Computed values

| crystal | system | method | remark | result |
|---|---|---|---|---|
| surface reaction HCOOH(ads) → COOH(ads) + H(ads) on Cp-covered Rh(111) (1.9 Cp nm⁻²) | supercell area of 1.57 nm² | RPBE//rev-vdW-DF2 | - | activation barrier for the back reaction starting from separately adsorbed products 0.93 eV |
| the reaction SiH2I2* → SiH2I* + I* on Ni-terminated δ-Ni2Si(100) (axes b < a < c) precovered with 5.7 CO per nm² | 1.05 nm² cell | rev-vdW-DF2 | this method missed its lab check on clean surfaces' barriers; the layer rearranges into a higher form than its reference, and a lower one may exist | activation barrier for the back reaction starting from separately adsorbed products 1.18 eV; transition-state level on the energy profile, with the gas-phase reactant as zero -1.14 eV; ΔE<sub>a</sub>,app (covered − clean), with gas-phase reference states 1.19 eV |
| bond cleavage in CH<sub>3</sub>CH<sub>2</sub>I* to yield C<sub>2</sub>H<sub>5</sub>* and I* on Ru(0001) with an acetylacetonate adlayer of 2.5 ligands nm⁻² | 1.59 nm² cell, acac: acetylacetonate | RPBE//rev-vdW-DF2 | - | activation barrier for the back reaction starting from separately adsorbed products 2.64 eV |
| the reaction SiCl* → Cl* + Si* on Si-terminated tetragonal WSi2(112) precovered with 12.1 O per nm² | 1.24 nm² cell | optB88-vdW//rev-vdW-DF2 | the same calculation in rev-vdW-DF2 missed its lab check on clean surfaces' barriers; the surface itself rearranges; the layer rearranges into a higher form than its reference, and a lower one may exist; the barrier may be far too high, as the path may not begin at the reactant's lowest pose; the saddle has no imaginary mode on a rigid slab; may include a further rebuilding of the surface; the products may have a lower form, or attract | activation barrier for the back reaction starting from separately adsorbed products 0.77 eV |
| elementary step MoBr<sub>4</sub>(ads) + Si(ads) → MoBr<sub>3</sub>(ads) + SiBr(ads) on Si-terminated Mo<sub>3</sub>Si(110) at a precoverage of 17.7 Si nm⁻² | supercell area of 1.35 nm² | optB88-vdW//rev-vdW-DF2 | the same calculation in rev-vdW-DF2 missed its lab check on clean surfaces' barriers; the surface itself rearranges; an adsorbed state may be short-lived; the barrier may be too high, as the path starts above the reactants' lowest state; the search may have missed a lower arrangement of the layer; a lower path, on which other bonds change too, may exist; the barrier may be too low, as DFT didn't follow the whole path; DFT didn't follow the whole path | activation barrier for the back reaction starting from separately adsorbed products 2.30 eV |
| the reaction SiH2I2* → SiHI2* + H* on Ru/Si-terminated CsCl-type RuSi(110) precovered with 3.1 PF3 per nm² | 0.97 nm² cell | r²SCAN+rVV10//rev-vdW-DF2 | the same calculation in rev-vdW-DF2 missed its lab check on clean surfaces' barriers | activation barrier for the back reaction starting from separately adsorbed products 1.04 eV; transition-state level on the energy profile, with the gas-phase reactant as zero -0.90 eV |
| reaction SiH3CH3* → CH3* + SiH3* on Si-terminated NbSi2(10-12) precovered with 7.8 CH3 per nm² | supercell area of 1.53 nm² | optB88-vdW//rev-vdW-DF2 | the same calculation in rev-vdW-DF2 missed its lab check on clean surfaces' barriers; the surface itself rearranges; the layer rearranges into a higher form than its reference, and a lower one may exist; the barrier may be far too high, as the path may not begin at the reactant's lowest pose; may include a further rebuilding of the surface; only an estimate, as no saddle converged | activation barrier for the back reaction starting from separately adsorbed products 1.18 eV |
| the reaction Si2H6* → SiH3SiH2* + H* on Si-terminated MnP-type RhSi(011) (axes b < a < c) precovered with 12.6 Si per nm² | 1.58 nm² cell | RPBE//rev-vdW-DF2 | the search may have missed a lower arrangement of the layer | activation barrier for the back reaction starting from separately adsorbed products 1.16 eV; transition-state level on the energy profile, with the gas-phase reactant as zero 0.61 eV |
| Si<sub>3</sub>H<sub>8</sub>(ads) → SiH<sub>3</sub>SiH<sub>2</sub>(ads) + SiH<sub>3</sub>(ads) on TaSi<sub>2</sub>(10-12) (Si termination, Si precoverage 11.8 nm⁻²) | supercell area of 1.53 nm² | RPBE//rev-vdW-DF2 | - | activation barrier for the back reaction starting from separately adsorbed products 2.78 eV; transition-state level on the energy profile, with the gas-phase reactant as zero 1.66 eV |
| SiH<sub>3</sub>Cl* → SiH<sub>3</sub>* + Cl* on Co/Si-terminated CoSi(100) with 1.9 (EtCp) per nm² already adsorbed | supercell area of 1.56 nm² | RPBE//rev-vdW-DF2 | - | activation barrier for the back reaction starting from separately adsorbed products 0.72 eV; transition-state level on the energy profile, with the gas-phase reactant as zero -0.11 eV |
| reaction SiH2I2* → SiH2I* + I* on Si-terminated tetragonal MoSi2(112) precovered with 3.6 (Cp) per nm² | supercell area of 1.65 nm² | RPBE//rev-vdW-DF2 | the layer rearranges into a higher form than its reference, and a lower one may exist; the search may have missed a lower arrangement of the layer | activation barrier for the back reaction starting from separately adsorbed products 0.79 eV; transition-state level on the energy profile, with the gas-phase reactant as zero 2.24 eV |
| the reaction N2H4* + F* → NH2NH* + HF* on Mo(321) precovered with 10.8 F per nm² | 1.11 nm² cell | rev-vdW-DF2 | this method missed its lab check on clean surfaces' barriers | activation barrier for the back reaction starting from separately adsorbed products 0.56 eV |
| the reaction SiH2Cl2* → SiHCl2* + H* on Si-terminated PtSi(011) (axes b < a < c) precovered with 15.8 Si per nm² | 1.58 nm² cell | optB88-vdW//rev-vdW-DF2 | the same calculation in rev-vdW-DF2 missed its lab check on clean surfaces' barriers; the surface itself rearranges; the layer rearranges into a higher form than its reference, and a lower one may exist; the layer rearranges into a lower form than its reference; an adsorbed state may be short-lived; the search may have missed a lower arrangement of the layer | activation barrier for the back reaction starting from separately adsorbed products 1.94 eV |
| Rh(CH<sub>2</sub>CHCH<sub>2</sub>)(CO)* ⟶ Rh(CO)* + CH<sub>2</sub>CHCH<sub>2</sub>* on Al/Rh-terminated RhAl(110) with an AlCl areal density of 4.9 per nm² | supercell area of 1.01 nm² | rev-vdW-DF2 | this method missed its lab check on clean surfaces' barriers | activation barrier for the back reaction starting from separately adsorbed products 1.02 eV; ΔE<sub>a</sub>,app (covered − clean), with gas-phase reference states -0.77 eV |
| SiH<sub>2</sub>Cl<sub>2</sub>* → SiH<sub>2</sub>Cl* + Cl* on Ni/Si-terminated NiSi(111) with 6.9 Cl per nm² already adsorbed | supercell area of 1.16 nm² | r²SCAN+rVV10//rev-vdW-DF2 | the same calculation in rev-vdW-DF2 missed its lab check on clean surfaces' barriers; the layer rearranges into a higher form than its reference, and a lower one may exist | activation barrier for the back reaction starting from separately adsorbed products 1.31 eV |
| decomposition of CH<sub>4</sub>* to CH<sub>3</sub>* + H* on Al/Co-terminated CoAl(110) preloaded with 7.7 CH<sub>3</sub>/nm² | supercell area of 0.91 nm² | r²SCAN+rVV10//rev-vdW-DF2 | the same calculation in rev-vdW-DF2 missed its lab check on clean surfaces' barriers; the energy of spin polarization is rev-vdW-DF2's; the program warned about an electronic state; the barrier may be too high, as the path starts above the reactants' lowest state; the slab's lower magnetic state isn't used | activation barrier for the back reaction starting from separately adsorbed products 0.60 eV |
| CH<sub>2</sub>C(O)CHCCH(ad) → CH<sub>2</sub>CCHCCH(ad) + O(ad) on Al/Ir-terminated IrAl(110) precovered with 11.7 × 10¹⁴ Al atoms/cm² | supercell area of 1.02 nm² | optB88-vdW//rev-vdW-DF2 | the same calculation in rev-vdW-DF2 missed its lab check on clean surfaces' barriers; the surface itself rearranges; an adsorbed state may be short-lived | activation barrier for the back reaction starting from separately adsorbed products 2.19 eV |
| dissociation of adsorbed AlH(CH<sub>3</sub>)<sub>2</sub> into adsorbed Al(CH<sub>3</sub>)<sub>2</sub> and H on Al/Sc-terminated Al<sub>3</sub>Sc(111) with 5.2 preadsorbed I atoms per nm² | supercell area of 1.16 nm² | optB88-vdW//rev-vdW-DF2 | the same calculation in rev-vdW-DF2 missed its lab check on clean surfaces' barriers; the layer rearranges into a higher form than its reference, and a lower one may exist | activation barrier for the back reaction starting from separately adsorbed products 0.32 eV |
| bond cleavage in HCOOH* to yield CHOH* and O* on Ir(211) with an acetylacetonate adlayer of 1.6 ligands nm⁻² | 1.82 nm² cell, acac: acetylacetonate | rev-vdW-DF2 | this method missed its lab check on clean surfaces' barriers; the layer has a lower arrangement that the search missed; counts from the reactant's rearranged layer; the top may be too high, as its layer is in a higher form than the reactant's; the search may have missed a lower arrangement of the layer | activation barrier for the back reaction starting from separately adsorbed products 1.37 eV |
| dissociation of adsorbed AlH(CH<sub>3</sub>)<sub>2</sub> into adsorbed AlH(CH<sub>3</sub>) and CH<sub>3</sub> on Al-terminated Al<sub>3</sub>Ti(110) with 15.0 preadsorbed F atoms per nm² | supercell area of 1.4 nm² | optB88-vdW//rev-vdW-DF2 | the same calculation in rev-vdW-DF2 missed its lab check on clean surfaces' barriers; the surface itself rearranges; the layer rearranges into a lower form than its reference; the layer has a lower arrangement that the search missed; the barrier may be too high, as the path starts above the reactants' lowest state; the saddle has no imaginary mode on a rigid slab; the layer rearranges into a higher form than its reference, and a lower one may exist; may include a further rebuilding of the surface; the saddle is mainly another motion than the bond's breaking | activation barrier for the back reaction starting from separately adsorbed products 2.98 eV |
| elementary step H<sub>2</sub>* → 2 H* on the Al-terminated (110) surface of Al<sub>3</sub>Ta bearing 6.5 preadsorbed I per nm² | supercell area of 1.4 nm² | optB88-vdW//rev-vdW-DF2 | the same calculation in rev-vdW-DF2 missed its lab check on clean surfaces' barriers; the surface itself rearranges; the layer rearranges into a lower form than its reference; the layer has a lower arrangement that the search missed; the layer rearranges into a higher form than its reference, and a lower one may exist; the saddle is mainly another motion than the bond's breaking | activation barrier for the back reaction starting from separately adsorbed products 0.99 eV |